Calculated properties

[r2SCAN+rVV10//rev-vdW-DF2] reaction Ru(C2H4)Cp(CO)2* → RuCp(CO)2* + C2H4* on Ru(10-11) (remark: this method puts whole depositions too far uphill; a ligand is bound by another atom than usual): reaction energy (each species adsorbed separately) = -0.15 eV
[ωB97M-V with measured sublimation enthalpies] reaction Ir(acac)(CO)2(g) + 12 N2O(g) → Ir(s) + 7 CO2(g) + 3/2 H2(g) + 12 N2(g) + 2 H2O(g), acac: acetylacetonate (remark: this method missed its lab check): reaction enthalpy at 298 K = -37.26 eV